Q: What does r2SCAN give for V6Ni16Si7 G-phase(100) surface?
A: The work function is 4.9 eV.

Q: What does r2SCAN give for Tm2CdGe2(211) surface (P4/mbm, #127)?
A: The work function is 3.8 eV.